Calculated properties

LDA predicts that BaZn3Si [P4/nmm] has a density of states N(E) averaged over approximately EF ± 0.2 eV of 0.454 states/eV per atom.
LAK predicts that TaAu2Cu [P4/mmm] has a density of states N(E) averaged over approximately EF ± 0.2 eV of 0.468 states/eV per atom and an average Fermi velocity of 6.915 10⁵ m/s.
GGA-PBEsol predicts that Ni2GeSi [P21/m] has a density of states N(E) averaged over approximately EF ± 0.2 eV of 0.265 states/eV per atom.
r²SCAN gives Sc3In2N5 [Immm] (biaxial ε∥ = +3%, (100) plane) a longest Sc–X distance (X = first-shell neighbor) of 2.361 Å and a strain perpendicular to the (100) plane of -1.343 %.
r²SCAN gives Mg3Lu4Al [P4/mmm] a C33 of 68.19 GPa, a C44 of 62.75 GPa, a νH of 0.233, a longitudinal wave speed cL in a polycrystal of 3.821 km/s, a polycrystalline shear wave velocity of 2.254 km/s and a θD^el of 256.0 K.
r²SCAN predicts that Ti2Au2AlGa [P-4m2] has a θD^el of 320.2 K.
RPA@PBEsol predicts that Fe3Pd [P2/m] (remark: doubtful: it includes the strain energy of another functional's geometry) has an E_form of -0.05 eV atom⁻¹.
EAM (force field) gives Fe2Pt3Ni2 [I4mm] (remark: doubtful: it relaxed to a cell whose proportions differ from the given one's by over 8%) a volume per atom of 12.3 Å³/atom.
LDA gives MgAl2Se4 [Ima2] (ordered variant in Ima2) (remark: doubtful: it includes the strain energy of another functional's geometry) a ΔE relative to the P-42m configuration of 27.27 meV atom⁻¹.
r2SCAN+rVV10 gives Hf2SiPTe2 [P-4m2] a volume per atom of 22.2 Å³/atom.
HSE06+D3 predicts that PtS2 [R-3m] (at 4 GPa) has a calculated lowest direct bandgap of 2.035 eV.
r²SCAN gives Pd3C [P6322] a lattice parameter a of 5.045 Å, a lattice constant c of 4.770 Å, a density of 10.46 g/cm^3 and a ⟨dNN⟩ of 2.068 Å.